DFT results

compound	symmetry	system	theory	remark	result	lab value
manganese(II) arsenate	No. 14	-	r2SCAN+U	-	calculated density 4.32 g cm⁻³; energy relative to the most stable decomposition products -17 meV atom⁻¹	-
valentinite (antimony trioxide)	-	-	HSE06+D3	-	calculated direct gap E_g^dir 2.72 eV; calculated density 6.14 g cm⁻³; energy relative to the most stable decomposition products -20 meV atom⁻¹	optical gap = 3.3 eV (orthorhombic), density = 5.67 g/cm³ (orthorhombic (valentinite), 298 K)
ordered InSb0.75P0.25	No. 121	-	r2SCAN+rVV10	-	magnetic moment 0.00 μB per atom	-
BiScTe3	No. 160	-	Boltzmann equation in r2SCAN+rVV10	-	wave-like tunneling fraction of the lattice thermal conductivity at 300 K from the Boltzmann transport equation with r2SCAN 2.00 %; r2SCAN+rVV10 anisotropy ratio (max/min) of the lattice thermal conductivity at 300 K 3.1; lowest directional κ_L at 300 K (r2SCAN, phonon BTE) 0.98 W/mK; mode-averaged phonon linewidth normalized by frequency at 300 K in r2SCAN with van der Waals corrections 1.8 %; BTE-calculated mean phonon thermal conductivity κ_ph at 300 K using the r²SCAN functional 2.34 W/mK	-
Os2TaAl	Fm-3m	(221) surface	r²SCAN	-	surface energy 3.53 J/m^2	-
Cd4TeS3	Pmn21	-	AMSET without the carriers' screening of phonons (r2SCAN's bands fitted to HSE06's, with spin-orbit coupling)	-	p-type carrier mobility at 600 K computed with AMSET 6 cm²/Vs; maximum p-type power factor at 600 K from AMSET 4.6 μW/(cm K²); Seebeck coefficient calculated with AMSET at 600 K and a hole concentration of 10¹⁹ cm⁻³ 414 μV K⁻¹; peak p-type ZT at 600 K with an assumed lattice thermal conductivity 0.23; μ_h (AMSET, 600 K, second-best axis) 4 cm²/Vs; inverse hole lifetime due to polar phonons in the impurity-free crystal at 600 K 240.8 per ps	-
BaAg2GeS4	No. 121	-	r²SCAN	-	calculated Kane parameter E_p for the transition across the lowest direct bandgap 0.00 eV	-
NdPd3Se4	No. 223	-	r²SCAN	-	bulk modulus 95 GPa	-
Ba3Cu4As4	No. 12	-	r²SCAN	-	E_form -0.76 eV atom⁻¹	-
cesium tetrabromomercurate	No. 14	-	r²SCAN	-	E_form -1.45 eV atom⁻¹	-
ZrGeTe4	No. 36	temperature: 600, bands: hse06, carriers: electrons, doping: 19	r2SCAN's bands fitted to HSE06's (with spin-orbit coupling)	-	input bandgap (HSE06+SOC) 0.44 eV	-
AuInSe2	No. 121	-	r2SCAN+rVV10	-	E_form -0.43 eV atom⁻¹	-
Ag3Bi4O12	No. 204	(211) surface plane	r2SCAN+rVV10	-	surface energy 1.01 J/m^2	-
LiTiGa6	No. 123	(201) surface plane	r²SCAN	-	surface energy 0.78 J/m^2	-
La3SiN4F	Pnma	gap: HSE06, wavelength: 365, pitch: 164, height: 292	an index that was given by hand	with an index that was given by hand	efficiency η of a metalens zone (λ = 365 nm) 80 %; film RI at 365 nm 2.45; extinction coefficient κ of the film at a wavelength of 365 nm 0.01	-
Ta5GaSn2	I4/mcm	-	r²SCAN	-	width of the photon-energy interval showing hyperbolic behaviour 0.00 eV; C*_ab 3; L* 76.5; a* 2; b* component in CIE L*a*b* color space 2; plasma energy (minimum over polarisation directions) 2.59 eV	-